DFT results

Q: What does DFT-r2SCAN give for orthorhombic Sn3Si6C [No. 44] (at 2 GPa)?
A: The average DOS within approximately ±0.2 eV of the Fermi level is 0.119 states/eV per atom.

Task: estimate the r2SCAN+SOC result for Ti2O [Pnnm] (on the lattice of Zr2O).
Answer: average DOS within approximately ±0.2 eV of the Fermi level 0.589 states/eV per atom

Task: estimate the PBEsol+U result for tetragonal BaLaHf2O5 [No. 123].
Answer: average DOS within approximately ±0.2 eV of the Fermi level 0.195 states/eV per atom

Q: What does DFT-HSE06 give for orthorhombic LaPd4Zn [No. 65] (-4.5% biaxial strain in the (100) plane)?
A: The average DOS within approximately ±0.2 eV of the Fermi level is 0.247 states/eV per atom, the energy difference ΔE with respect to the unstrained lattice is 49.40 meV/atom and the avg. in-plane stress (+ = tension) is -9.852 GPa.

Q: What does DFT-HSE06 give for orthorhombic RuB2?
A: The average DOS within approximately ±0.2 eV of the Fermi level is 0.121 states/eV per atom.

Q: What does DFT-PBEsol give for rhombohedral CuSnTe2 [No. 166]?
A: The average DOS within approximately ±0.2 eV of the Fermi level is 0.372 states/eV per atom, the average Fermi velocity is 7.925 10⁵ m/s, the GH is 26.73 GPa, the Young's modulus (Voigt–Reuss–Hill average) is 70.64 GPa, the elastic modulus C11 is 95.08 GPa and the elastic modulus C12 is 47.40 GPa.

Q: What does DFT-HSE06 give for CoIn2SnBi [P3m1]?
A: The average DOS within approximately ±0.2 eV of the Fermi level is 0.448 states/eV per atom.

Q: What does SG4 give for tetragonal ScAu4 [No. 87] (+2.4% uniaxial strain along [110])?
A: The average DOS within approximately ±0.2 eV of the Fermi level is 0.272 states/eV per atom, the energy difference ΔE with respect to the unstrained lattice is 3.556 meV/atom and the stress along the uniaxial loading direction (positive for tension) is 2.748 GPa.

Q: What does DFT-HSE06 give for rhombohedral Ge3S2SeTe3 [No. 146] (on the lattice of Hf3S2SeTe3)?
A: The average DOS within approximately ±0.2 eV of the Fermi level is 0.512 states/eV per atom.

Q: What does BLYP give for hexagonal SnGe [No. 186]?
A: The average DOS within approximately ±0.2 eV of the Fermi level is 0.035 states/eV per atom.

Task: estimate the DFT (LDA) result for FeS [P4/nmm].
Answer: average DOS within approximately ±0.2 eV of the Fermi level 0.531 states/eV per atom and average Fermi velocity 3.127 10⁵ m/s

Task: estimate the DFT (LDA) result for tetragonal TiRu2P2 [No. 139].
Answer: average DOS within approximately ±0.2 eV of the Fermi level 0.520 states/eV per atom

Task: estimate the mBEEF result for Ti3AlC [Pm-3m] (-1.2% biaxial strain in the (001) plane).
Answer: average DOS within approximately ±0.2 eV of the Fermi level 0.558 states/eV per atom, energy difference ΔE with respect to the unstrained lattice 5.327 meV/atom and avg. in-plane stress (+ = tension) -4.804 GPa

Task: estimate the WC result for TaW4 [I4/m].
Answer: average DOS within approximately ±0.2 eV of the Fermi level 0.376 states/eV per atom

Task: estimate the DFT (LDA) result for tetragonal BaRhIrSi2 [No. 119].
Answer: average DOS within approximately ±0.2 eV of the Fermi level 0.274 states/eV per atom

Task: estimate the DFT-r2SCAN result for monoclinic PdAuO2 [No. 12].
Answer: average DOS within approximately ±0.2 eV of the Fermi level 0.178 states/eV per atom